Computed values

Task: estimate the LAK on r2SCAN geometries result for C2/m β-Ga2O3 with 4.17% Mn-for-Ga substitution (1.6×10²¹ dopants per cm³) (dopants: neutral and periodic, site neighbors: 6 O, lattice: undoped r2SCAN, site symmetry: m, SOC: off) (remark: not checked against measurements; another form is close in energy, and other methods may prefer it).
Answer: theoretical centroid of the lowest majority-spin in-gap impurity band above the VBM 1.74 eV, theoretical lower band edge of the lowest impurity band in the majority-spin channel inside the gap, above the valence-band top 1.68 eV, theoretical lowest majority-spin in-gap IB top above the VBM 1.81 eV, occupancy of the lowest majority-spin impurity band in the band gap 100 %, Mn-projected weight of the lowest spin-majority gap impurity band 59 % and Mn neighbor projection of the lowest majority-spin in-gap impurity band 33 %

Task: estimate the r2SCAN+rVV10 result for a surface Hf atom (bonded to 4 O and 2 F, and to O of the adsorbate; 0.9 Å below the adsorbate-free surface's top heavy atom) beside intact adsorbed hexafluoroacetylacetone (enol) on fluorinated monoclinic HfO2(001), with 7.6 bridging F per nm² (coverage 0.95 per nm²) (remark: one of several forms of this termination; the surface is metastable, as it has a lower form; at best metastable, as a reacted form is lower).
Answer: minimum bond distance r_min(Hf–O) 1.94 Å, longest Hf-O bond distance 2.41 Å, minimum bond distance r_min(Hf–F) 2.09 Å, longest Hf-F bond distance 2.19 Å and Hf–O bond length to the adsorbate 2.06 Å

Q: What does DFT (r2SCAN) give for an O atom (bonded to 3 Ga; 3.04 Å from the defect) at interstitial H (charge -1; as H on metal; nearest metals Ga at 1.7 Å, Ga at 1.8 Å, Ga at 2.8 Å, Ga at 3.0 Å and Ga at 3.6 Å) in amorphous Ga-Zn-O with Ga:Zn = 5:1 (remark: not checked against measurements; a learned potential made the glass; usually not the lowest form at this charge; includes a lasting rearrangement of the glass; without the cell's charged background, about 0.2 eV higher per unit of positive charge; with the core hole its sign may differ)?
A: The initial-state O 1s binding energy relative to the average for oxygen in the defect-free film is -0.19 eV and the change in the atom's initial-state O 1s binding energy on introducing the defect is -0.05 eV.

Q: What does DFT-LDA give for polar o-HfO2 with 6.25% of the cations replaced by In and 1.56% of the O sites left vacant as compensation (epitaxially strained to the (001) plane of the polar phase at -2% biaxial strain, in its own lowest-energy orientation, single Hf30In2O63 SQS) (remark: not checked against measurements)?
A: The shortest edge length of the pseudo-cubic unit cell is 4.888 Å, the pseudocubic lattice parameter bpc, with apc ≤ bpc ≤ cpc is 5.080 Å and the longest edge of the pseudocubic cell is 5.207 Å.